First-principles data

formula & symmetry & method & result \\
\hline
tetragonal Zn$_2$Ir$_2$La & #123 & r2SCAN meta-GGA & reflectance (λ = 450 nm) 50 %; reflectance (λ = 550 nm) 61 %; reflectance (λ = 633 nm) 64 %; reflectance (λ = 650 nm) 64 % \\
monoclinic SnCd$_3$Rb$_2$P$_4$ & #8 & r2SCAN+rVV10 & DOS at E$_F$ 0.036 per eV per atom \\
trigonal RuBiBaO$_6$ & #149 & r2SCAN meta-GGA & shear modulus 33.9 GPa; elastic modulus 89.9 GPa; Poisson's ratio (μ) 0.33; crystal density 6.16 g/cm^3; bulk modulus B 79.1 GPa; universal elastic anisotropy (A$_U$) 1.1 \\
monoclinic Pt$_2$Sc$_2$SbAs & #6 & r2SCAN meta-GGA & effective mass of electrons 0.08 m_0 \\